Simulation summary

| Compound | Symmetry | Case | Theory | Result |
|---|---|---|---|---|
| V3WAl2C2 | P3m1 | - | r²SCAN | ΔE$_f$ -0.46 eV atom⁻¹ |
| FeLaMoO$_6$ | P3 | - | r²SCAN+U | crystallographic density D$_x$ 5.33 g/cm³; ΔE vs. competing phases 81 meV atom⁻¹ |
| CrCsF$_4$ | P$\bar{6}$2m | - | r²SCAN+U+rVV10 | net spin moment 0.00 μ_B/atom |
| BiCd$_3$Te$_5$Tl | R3m | - | r²SCAN+rVV10 | net spin moment 0.00 μ_B/atom |
| CaClH$_{11}$O$_6$ | P1 | - | the learned potential PET-MAD, at its own relaxed structure and not DFT's | V$_0$ (MLIP-relaxed structure) 10.23 Å^3/atom; formation energy ΔE$_f$ with structures relaxed and evaluated by a machine-learned interatomic potential -1.300 eV atom⁻¹; ΔE$_{MLIP}$ vs. competing phases (all phases MLIP-relaxed) 22 meV atom⁻¹ |
| CuF$_6$Fe | P2/c | - | r²SCAN+U | cell volume per atom 11.9 Å^3/atom |
| Br$_3$InTi | C2/m | - | r²SCAN+U+rVV10 | crystallographic density D$_x$ 4.47 g/cm³; ΔE vs. competing phases 45 meV atom⁻¹ |
| ordered Ta$_{0.5}$Nb$_{0.5}$Re | Fm$\bar{3}$m | spin-unpolarized | r²SCAN | crystallographic density D$_x$ 16.55 g/cm³; atomisation energy per atom 7.80 eV atom⁻¹; N(E$_F$) 0.23 per eV per atom |